DFT results

xenotime-type AsO4Sc, point defect Zr_Sc, under the most favorable growth conditions for the defect by r²SCAN with HSE06 band edges (remark: further charges may be stable) -> formation energy with Fermi level in mid gap -0.28 eV
CaGeO3 garnet, point defect F_O, at (0.07, 0.33, 0.03), Wyckoff 16f, defect E_form minimized over allowed chemical potentials by r²SCAN with HSE06 band edges -> formation energy with Fermi level in mid gap -0.03 eV